Simulation summary

With r2SCAN+rVV10, we obtain for HfCl4 adsorbed on Si(111)-(1×1)-F with monolayer F termination of the top Si atoms (coverage 0.87 per nm², intact) (remark: an idealized termination; at best metastable, as a reacted form is lower in r2SCAN+rVV10) a surface deformation energy of 0.01 eV, an adsorbate strain energy (distortion/interaction analysis) of 0.03 eV, an interaction energy between the deformed adsorbate and the deformed surface of -0.40 eV, a nonlocal vdW term of the adsorption energy of -0.28 eV, a ΔE_ZPE on adsorption of 0.01 eV and a top harmonic vibrational wavenumber of the adsorbate of 397 cm^-1.
With r2SCAN+rVV10, we obtain for ClF3 adsorbed on α-quartz SiO2(0001) with 9.7 geminal silanols per nm² (coverage 0.70 per nm², intact) a surface deformation energy of 0.26 eV, an adsorbate strain energy (distortion/interaction analysis) of 0.09 eV, an interaction energy between the deformed adsorbate and the deformed surface of -0.85 eV, a nonlocal vdW term of the adsorption energy of -0.15 eV, a ΔE_ZPE on adsorption of 0.02 eV and a top harmonic vibrational wavenumber of the adsorbate of 704 cm^-1.